First-principles data

| Compound | Space group | experiment | Functional | Remark | Formation energy [eV atom⁻¹] |
|---|---|---|---|---|---|
| Tl2PdCl3Br | Amm2 | - | PET-OMat-S (machine-learned potential) | - | -0.95 |
| Sr2YSbO6 | C2/m | - | DFT-HSE06 | - | -2.75 |
| Li2RbPSe4 | I-42m | - | r2SCAN+D4 | - | -0.95 |
| K2TaRuO6 | Fm-3m | - | DFT-r2SCAN | not the ground state | -2.17 |
| Zr2S3Se | Pm | - | DFT-HSE06 | doubtful: it includes the strain energy of another functional's geometry | -1.69 |
| CsCaBr2Cl | Cmmm | - | optB88-vdW | doubtful: it includes the strain energy of another functional's geometry | -2.44 |
| Mg2LuAg | F-43m | - | PET-OMAD-S (machine-learned potential) | - | -0.13 |
| PtNiGe | P4/nmm | - | AM05 | - | -0.43 |
| Nb3WMo6 | Amm2 | - | PET-OMat-S (machine-learned potential) | - | -0.09 |
| Bi2Se2Te | Immm | Bi2Se2Te (R-3m): formation enthalpy -128 kJ/mol, or -0.265 eV/atom | PET-OMAD-S (machine-learned potential) | - | -0.24 |
| MgYNi2Bi2 | P-3m1 | - | MS0 | - | -0.36 |
| CsKS2 | Imm2 | - | GAM | - | -0.83 |
| CdHg6Te7 | R3m | - | AM05 | doubtful: it includes the strain energy of another functional's geometry | -0.22 |
| ZnTlAs3O6 | R3 | - | DFT-HSE06 | - | -1.15 |
| Mg3Y2Lu | P4/mmm | - | rMS-RPBEl | - | -0.09 |
| TaNiAl | Imma | - | rev-vdW-DF2 | doubtful: it includes the strain energy of another functional's geometry | -0.44 |
| Er3InO | Pm-3m | - | mBEEF | - | -1.66 |
| NaLiSe | P4/nmm | - | vdW-DF-cx | - | -1.26 |
| Hf2Ti4CN5 | P3m1 | - | PET-MAD-S 1.6 (machine-learned potential) | - | -1.82 |
| Hg3ZnSeTe3 | Cm | - | PET-OMat-S (machine-learned potential) | - | -0.24 |
| CaLaCu2As2 | P-3m1 | - | r2SCAN+rVV10 | - | -1.01 |
| SrCuH3 | Cmc2_1 | - | PET-OMAD-S (machine-learned potential) | - | -0.41 |
| NaHfZrN3 | C2/m | - | rev-vdW-DF2 | doubtful: it includes the strain energy of another functional's geometry | -1.59 |
| BeCd2SeTe2 | P3m1 | - | DFT-PBEsol | - | -0.30 |
| V3Mo2Pd | P4/mmm | - | PET-MAD-S 1.6 (machine-learned potential) | - | -0.17 |
| Hf2W2CN2 | Imm2 | - | DFT-HSE06 | - | -0.63 |
| In4As3P | Pm-3m | - | DFT-HSE06 | - | -0.05 |
| Hg3ZnSe3Te | Pm | - | DFT-HSE06 | - | -0.40 |
| Li2AgSn | F-43m | - | DFT-r2SCAN | - | -0.37 |
| TiMoAl2 | Imm2 | - | DFT-r2SCAN | - | -0.30 |
| orthorhombic Cu2GeSe3 | - | formation enthalpy -173.9 kJ/mol (298 K, EMF) | DFT-r2SCAN | - | -0.29 |
| Zr3CuAl3Ge2 | P-62m | - | DFT-PBEsol | - | -0.65 |